First-principles data

formula; symmetry; system; theory; remark; result
calcium fluoride; Fm-3m, No. 225; migration of the Sn interstitial, path: the lowest for long-range travel, charge 0; DFT (r2SCAN); "depends on the cell's size; a rival form or path lies close; it may have changed its form; not checked against measurements"; "migration energy Em at ΔV/V0 = +1.5% (hydrostatic) 1.100 eV; migration energy at +2% biaxial strain in the (001) plane for the most favorable orientation 0.927 eV"
third transition state in the aqueous oxidation of the Ga-As bond of Ga(OH)2(H2O)-AsH2 (a cluster model of GaAs) by HO2⁻; -; "3 further explicit waters, etchant at 1 mol/L, multistep oxidation; at this point: Ga-O forms"; B3LYP-D4/C-PCM; -; "Ga–As distance to the leaving group 2.545 angstrom; modulus of the imaginary frequency ωi 84 1/cm; internuclear distance of the nascent Ga–O bond 2.654 angstrom; ∠(incoming group···central atom–leaving group) 178 deg"
clean (-111) face of HfO2 in the monoclinic phase; -; "N atom (in C2H6N; bonded to 2 C, and to Hf of the surface) of the adsorbed product of the step Sn(NMe2)4 → Sn(NMe2)3* + NMe2*, coverage 0.76 per nm²"; r²SCAN on r²SCAN+rVV10 geometries; the product may have lower forms; "ground-state QTAIM charge of N -1.27 e; net Bader charge of the core-ionized nitrogen atom, core-hole charge included -1.20 e; core-hole-induced increase in the adsorbate's Bader electron count (overestimates CT) 0.28"
adsorbate-free Co (0001) facet; -; "F atom (in F2S; bonded to S; one of 2 alike) of reacted SF4 (split into F2S (on Co) and 2 × F (on Co)), coverage 1.19 per nm²"; r²SCAN on r²SCAN+rVV10 geometries; other products may be lower; "ground-state QTAIM charge of F -0.64 e; net Bader charge of the core-ionized fluorine atom, core-hole charge included 0.00 e; core-hole-induced increase in the adsorbate's Bader electron count (overestimates CT) 0.81"